First-principles data

1L-WSe2/1L-PtTe2
functional: HSE06 with r2SCAN's spin-orbit shift
calculated bandgap of the bottom layer: 0.646 eV
calculated bandgap of the top layer: 1.72 eV

1L-MoSSe/1L-phosphorene
functional: HSE06 with r2SCAN's spin-orbit shift
calculated bandgap of the bottom layer: 1.55 eV
calculated bandgap of the top layer: 1.94 eV

1L-PtS2/1L-WTeSe
functional: HSE06 with r2SCAN's spin-orbit shift
calculated bandgap of the bottom layer: 1.49 eV
calculated bandgap of the top layer: 2.62 eV

1L-CaFI/1L-MoSi2N4
functional: HSE06 with r2SCAN's spin-orbit shift
calculated bandgap of the bottom layer: 2.40 eV
calculated bandgap of the top layer: 5.25 eV

HfNBr on MoSe2
functional: HSE06 with r2SCAN's spin-orbit shift
calculated bandgap of the bottom layer: 1.79 eV
calculated bandgap of the top layer: 2.97 eV

1L-SnSe2/1L-PdSe2
functional: HSE06 with r2SCAN's spin-orbit shift
calculated bandgap of the bottom layer: 2.25 eV
calculated bandgap of the top layer: 1.45 eV

1L-Mo0.5W0.5S2/1L-WSe2
functional: HSE06 with r2SCAN's spin-orbit shift
calculated bandgap of the bottom layer: 1.72 eV
calculated bandgap of the top layer: 2.05 eV

1L-PbO/1L-In2Se3-down
functional: HSE06 with r2SCAN's spin-orbit shift
calculated bandgap of the bottom layer: 1.50 eV
calculated bandgap of the top layer: 3.56 eV

1L-Bi2Te3/1L-PbI2
functional: HSE06 with r2SCAN's spin-orbit shift
calculated bandgap of the bottom layer: 2.54 eV

1L-PtTeS/1L-PbI2
functional: HSE06 with r2SCAN's spin-orbit shift
calculated bandgap of the bottom layer: 2.54 eV
calculated bandgap of the top layer: 1.23 eV

1L-ScOBr/1L-MoTe2
functional: HSE06 with r2SCAN's spin-orbit shift
calculated bandgap of the bottom layer: 1.37 eV
calculated bandgap of the top layer: 4.83 eV

1L-phosphorene/1L-CdI2
functional: HSE06 with r2SCAN's spin-orbit shift
calculated bandgap of the bottom layer: 3.12 eV
calculated bandgap of the top layer: 1.55 eV

1L-Bi2Te3/1L-SnSe
functional: HSE06 with r2SCAN's spin-orbit shift
remark: unreliable, as it has next to no gap
calculated bandgap of the bottom layer: 1.51 eV

1L-PtSTe/1L-PtSSe
functional: HSE06 with r2SCAN's spin-orbit shift
calculated bandgap of the bottom layer: 2.11 eV
calculated bandgap of the top layer: 1.23 eV

1L-YOI/1L-ZrNI
functional: HSE06 with r2SCAN's spin-orbit shift
calculated bandgap of the bottom layer: 1.17 eV
calculated bandgap of the top layer: 4.44 eV

1L-MoTe2/1L-PtSeTe
functional: HSE06 with r2SCAN's spin-orbit shift
calculated bandgap of the bottom layer: 1.13 eV
calculated bandgap of the top layer: 1.37 eV

1L-WS2/1L-WSSe
functional: HSE06 with r2SCAN's spin-orbit shift
calculated bandgap of the bottom layer: 1.90 eV
calculated bandgap of the top layer: 2.04 eV

1L-BN/1L-WSeTe
functional: HSE06 with r2SCAN's spin-orbit shift
calculated bandgap of the bottom layer: 1.49 eV
calculated bandgap of the top layer: 5.65 eV

1L-Mo0.5W0.5S2/1L-SnSe2
functional: HSE06 with r2SCAN's spin-orbit shift
calculated bandgap of the bottom layer: 1.45 eV
calculated bandgap of the top layer: 2.05 eV

1L-BN/1L-In2Se3-tet
functional: HSE06 with r2SCAN's spin-orbit shift
calculated bandgap of the bottom layer: 1.50 eV
calculated bandgap of the top layer: 5.65 eV

1L-PtTe2/1L-PtS2
functional: HSE06 with r2SCAN's spin-orbit shift
calculated bandgap of the bottom layer: 2.62 eV
calculated bandgap of the top layer: 0.646 eV

1L-MoS2/1L-Mo0.25W0.75S2
functional: HSE06 with r2SCAN's spin-orbit shift
calculated bandgap of the bottom layer: 2.05 eV
calculated bandgap of the top layer: 2.07 eV

PbI2 on In2Se3-oct
functional: HSE06 with r2SCAN's spin-orbit shift
calculated bandgap of the bottom layer: 1.50 eV
calculated bandgap of the top layer: 2.54 eV

1L-ZrNBr/1L-SnS
functional: HSE06 with r2SCAN's spin-orbit shift
calculated bandgap of the bottom layer: 2.13 eV
calculated bandgap of the top layer: 2.58 eV

1L-GaSe/1L-BiClTe
functional: HSE06 with r2SCAN's spin-orbit shift
calculated bandgap of the bottom layer: 1.54 eV
calculated bandgap of the top layer: 2.98 eV

1L-In2Se3-oct/1L-WSi2N4
functional: HSE06 with r2SCAN's spin-orbit shift
calculated bandgap of the bottom layer: 2.73 eV
calculated bandgap of the top layer: 1.50 eV

In2Se3-tet on arsenene
functional: HSE06 with r2SCAN's spin-orbit shift
calculated bandgap of the bottom layer: 2.12 eV
calculated bandgap of the top layer: 1.50 eV

1L-HfSSe/1L-Mo0.75W0.25Se2
functional: HSE06 with r2SCAN's spin-orbit shift
calculated bandgap of the bottom layer: 1.78 eV
calculated bandgap of the top layer: 1.41 eV

1L-Mo0.75W0.25S2/1L-WSeS
functional: HSE06 with r2SCAN's spin-orbit shift
calculated bandgap of the bottom layer: 1.90 eV
calculated bandgap of the top layer: 2.06 eV

1L-MgCl2/1L-MoS2
functional: HSE06 with r2SCAN's spin-orbit shift
calculated bandgap of the bottom layer: 2.07 eV
calculated bandgap of the top layer: 7.44 eV

1L-In2Se3-tet/1L-PtTe2
functional: HSE06 with r2SCAN's spin-orbit shift
calculated bandgap of the bottom layer: 0.646 eV
calculated bandgap of the top layer: 1.50 eV

1L-MoSi2N4/1L-InSe
functional: HSE06 with r2SCAN's spin-orbit shift
calculated bandgap of the bottom layer: 2.39 eV
calculated bandgap of the top layer: 2.40 eV